DFT results

LAK on r²SCAN geometries run on GaAlAs2 (P-4m2) with C on 6.25% of the Al sites (6.8×10²⁰ cm⁻³), ordered alloy, periodic array of neutral dopants, at the undoped r2SCAN lattice, no spin-orbit coupling (remark: not checked against measurements) finished: theoretical doped-minus-undoped band gap difference using the host-like band edges = -0.068 eV
TASK on r²SCAN geometries run on AlAs (space group F-43m) doped with Zn to 1.4×10²¹ cm⁻³ (6.25% substitution of Al), neutral dopants in a periodic supercell, undoped r2SCAN lattice parameters, without SOC (remark: the same calculation in HSE06 missed its lab check) finished: theoretical doped-minus-undoped band gap difference using the host-like band edges = -0.060 eV
LAK on r²SCAN geometries run on In2O3 in the Ia-3 structure with 1.04% substitution of O by S (4.8×10²⁰ cm⁻³), neutral dopants in a periodic supercell, undoped r2SCAN lattice parameters, without SOC (remark: the same calculation in HSE06 missed its lab check; other states lie between the host-like edges) finished: theoretical doped-minus-undoped band gap difference using the host-like band edges = 0.053 eV
LAK on r²SCAN+rVV10 geometries run on hexagonal 2H-MoS2 (P63/mmc) with S sites 1.56% occupied by Cl (5.8×10²⁰ dopants/cm³), bulk layered crystal, periodic neutral dopants, undoped r2SCAN+rVV10 lattice, site symmetry m, no SOC (remark: not checked against measurements; another form is close in energy, and other methods may prefer it; other states lie between the host-like edges) finished: theoretical doped-minus-undoped band gap difference using the host-like band edges = -0.006 eV